HfZrCB (P4/mmm, #123); PET-OMAD-S (machine-learned potential); single-crystal elastic constant C44: 90.47 GPa; Poisson's ratio (Hill): 0.240; longitudinal wave speed c_L in a polycrystal: 6.117 km s⁻¹; shear sound speed (polycrystalline): 3.579 km s⁻¹; Debye characteristic temperature from elastic data: 500.1 K
CdZn3S2Te2 (R3m, #160); PET-OMAD-S+D3(BJ) (machine-learned potential); single-crystal elastic constant C44: 12.50 GPa; Poisson's ratio (Hill): 0.358; longitudinal wave speed c_L in a polycrystal: 3.927 km s⁻¹; shear sound speed (polycrystalline): 1.849 km s⁻¹; Debye characteristic temperature from elastic data: 215.1 K
Nb2Zn (P4/nmm, #129); MACE-MPA-0 (machine-learned potential); single-crystal elastic constant C44: 30.83 GPa; Poisson's ratio (Hill): 0.374; longitudinal wave speed c_L in a polycrystal: 4.828 km s⁻¹; shear sound speed (polycrystalline): 2.165 km s⁻¹; Debye characteristic temperature from elastic data: 281.4 K
Cd3Zn3S2Se4 (P3m1, #156); PET-OMat-S (machine-learned potential); single-crystal elastic constant C44: 18.40 GPa; Poisson's ratio (Hill): 0.325; longitudinal wave speed c_L in a polycrystal: 3.981 km s⁻¹; shear sound speed (polycrystalline): 2.028 km s⁻¹; Debye characteristic temperature from elastic data: 229.9 K
In3Al3NP5 (P3m1, #156); N12; single-crystal elastic constant C44: 37.80 GPa; Poisson's ratio (Hill): 0.288; theoretical Vickers hardness (H_v, empirical model): 6.458 GPa; longitudinal wave speed c_L in a polycrystal: 5.999 km s⁻¹; shear sound speed (polycrystalline): 3.276 km s⁻¹; Debye characteristic temperature from elastic data: 396.6 K
CsLi2Sb (R-3m, #166); PET-MAD-S 1.6 (machine-learned potential); single-crystal elastic constant C44: 4.69 GPa; Poisson's ratio (Hill): 0.216; longitudinal wave speed c_L in a polycrystal: 3.131 km s⁻¹; shear sound speed (polycrystalline): 1.884 km s⁻¹; Debye characteristic temperature from elastic data: 194.6 K
CaPtZnAl2 (I4mm); SevenNet-l3i5 (machine-learned potential); single-crystal elastic constant C44: 25.34 GPa; Poisson's ratio (Hill): 0.379; longitudinal wave speed c_L in a polycrystal: 4.171 km s⁻¹; shear sound speed (polycrystalline): 1.840 km s⁻¹; Debye characteristic temperature from elastic data: 229.3 K
Al2SiS (I-42d); PET-MAD-S 1.6 (machine-learned potential); single-crystal elastic constant C44: 43.54 GPa; Poisson's ratio (Hill): 0.294; longitudinal wave speed c_L in a polycrystal: 7.300 km s⁻¹; shear sound speed (polycrystalline): 3.946 km s⁻¹; Debye characteristic temperature from elastic data: 470.9 K